Simulation summary

HSE06@PBE gives a sheet of Sb4Se3Te3 (+2.25% uniaxial strain along a shortest lattice vector, other dimensions held) an electron affinity (EA) of 4.66 eV. DFT-PBE predicts that a two-dimensional structure of PbO (using the SnO cell parameters) has an electron affinity (EA) of 1.87 eV. DFT (r2SCAN) gives a sheet of BN (+2% biaxial strain in its plane) an electron affinity (EA) of 0.85 eV. DFT (r2SCAN) predicts that a two-dimensional structure of In2TeSe (in-plane ε_xx = ε_yy = +1.5%) (remark: doubtful) has an electron affinity (EA) of 4.24 eV. DFT (r2SCAN) predicts that a two-dimensional structure of InS (uniaxial strain of +0.75% in the sheet plane, transverse to the shortest primitive vector) has an electron affinity (EA) of 4.56 eV. RPBE predicts that a sheet of GeTe has an electron affinity (EA) of 3.28 eV. HSE06@PBE predicts that a two-dimensional structure of Sn2Ge2S3Te (remark: doubtful) has an electron affinity (EA) of 4.08 eV. DFT-PBEsol gives a two-dimensional structure of CuBr an electron affinity (EA) of 3.60 eV. DFT-PBEsol predicts that a two-dimensional structure of SbTaC2 (remark: doubtful) has an electron affinity (EA) of 5.02 eV. DFT-PBEsol gives a sheet of InGaS2 (on the lattice of InGaSe2) (remark: doubtful) an electron affinity (EA) of 5.01 eV. revPBE predicts that a sheet of Sn3V2O8 has an electron affinity (EA) of 3.06 eV. DFT-PBE predicts that a sheet of BiOI (+3% uniaxial strain along a shortest lattice vector, other dimensions held) has an electron affinity (EA) of 5.04 eV. HSEsol gives a two-dimensional structure of Hf3SnS8 an electron affinity (EA) of 6.26 eV. DFT-PBE predicts that a two-dimensional structure of GeBi2S2Te2 (uniaxial strain of +3.2% in the sheet plane, transverse to the shortest primitive vector) (remark: doubtful) has an electron affinity (EA) of 4.93 eV. hybrid DFT (HSE06) gives a two-dimensional structure of MgCdCl4 (uniaxial strain of +4% in the sheet plane, transverse to the shortest primitive vector) an electron affinity (EA) of 3.11 eV. DFT-PBEsol predicts that a two-dimensional structure of WS2 (in-plane ε_xx = ε_yy = +3%) has an electron affinity (EA) of 4.34 eV. DFT (r2SCAN) gives a two-dimensional structure of CoCl2 (in-plane ε_xx = ε_yy = +3.6%) an electron affinity (EA) of 5.43 eV. DFT (LDA) predicts that a two-dimensional structure of Sn2SSe3 has an electron affinity (EA) of 5.55 eV. DFT (LDA) gives a two-dimensional structure of ZrSe2 an electron affinity (EA) of 5.39 eV. HSE06@PBE gives a two-dimensional structure of Ga2TeSe (remark: doubtful) an electron affinity (EA) of 3.41 eV. PBEsol+SOC gives a two-dimensional structure of TiBr2 (uniaxially strained by +1.2% along a shortest lattice vector) an electron affinity (EA) of 4.17 eV. DFT-PBEsol gives a sheet of NiO2 an electron affinity (EA) of 6.77 eV. HSE06@PBE predicts that a two-dimensional structure of Bi2Te3 (uniaxially strained by +3% along a shortest lattice vector, transverse dimensions unchanged) has an electron affinity (EA) of 4.42 eV. HSE06@PBE predicts that a sheet of As2Te3 has an electron affinity (EA) of 4.07 eV. r²SCAN+D4 gives a two-dimensional structure of InSe an electron affinity (EA) of 4.22 eV. DFT-PBE gives a two-dimensional structure of HfS2 an electron affinity (EA) of 5.09 eV. HSE06@PBE gives a two-dimensional structure of ZnCl2 (in-plane ε_xx = ε_yy = +2%) an electron affinity (EA) of 3.27 eV. hybrid DFT (HSE06) predicts that a two-dimensional structure of CdBi2SnS6 (remark: doubtful) has an electron affinity (EA) of 5.25 eV. HSE06@PBE gives a two-dimensional structure of GeSb2S4 (remark: doubtful) an electron affinity (EA) of 4.70 eV. DFT-PBEsol gives a two-dimensional structure of As2Se3 an electron affinity (EA) of 4.66 eV. DFT-PBE predicts that a two-dimensional structure of Ti2S3Se (remark: doubtful) has an electron affinity (EA) of 5.90 eV. SCAN predicts that a two-dimensional structure of HfPtS2Se2 (in-plane ε_xx = ε_yy = +0.8%) (remark: doubtful) has an electron affinity (EA) of 5.09 eV.